DFT results

adjacent Nb-on-W and Cl-on-S substitution pair in suspended monolayer 2H-WS₂
functional: r2SCAN+rVV10
q at E_F = E_VBM + E_g/2: 0.00 e

MoS₂ (2H, freestanding monolayer, 2% biaxial compression) with C in place of one S atom
functional: r2SCAN+rVV10
q at E_F = E_VBM + E_g/2: 0.00 e

free-standing 1T-ZrS₂ ML with CH in place of one S atom
functional: dielectric-dependent range-separated hybrid r2SCAN
q at E_F = E_VBM + E_g/2: -1 e
upper limit of the stable charge-state range: 1 e
q_min (stable charge states): -1 e

adjacent Co-on-W and O-on-Se substitution pair in suspended monolayer 2H-WSe₂
functional: HSE
q at E_F = E_VBM + E_g/2: 0.00 e
upper limit of the stable charge-state range: 1 e
q_min (stable charge states): -1 e

adjacent Nb-on-Mo and O-on-Te substitution pair in suspended monolayer 2H-MoTe₂
functional: r2SCAN+rVV10
q at E_F = E_VBM + E_g/2: -1 e